| Compound | Space group | Case | Method | Average Mössbauer isomer shift (IS) referenced to a source in a matrix of SmPd3 [mm/s] |
|---|---|---|---|---|
| Gd5Ga3 | P4/ncc | 155Gd Mössbauer spectrum | r2SCAN | 0.29 |